First-principles data

BaBiO₆Os in P312, No. 149, neutral hydrogen in an interstitial position, 27-atom host supercell by r²SCAN → largest shift of a host atom 0.688 Å
Ba3HfTi2O9 in P-3m1, neutral Ba vacancy (site 2 of 2), 30-atom cell by r²SCAN (remark: doubtful: this method may have relaxed the cell to another structure than the given one) → net spin moment of the cell 2 μB, largest spin moment on one atom 0.782 μB
AlClS, neutral sulfur vacancy in a sheet, 36-atom cell, μ_i = μ_i(pure element) by SevenNet-0 (machine-learned potential) → defect formation energy 3.89 eV
LaAg2Zn in R-3m by PET-OMat-S (machine-learned potential) → energy of formation -0.25 eV per atom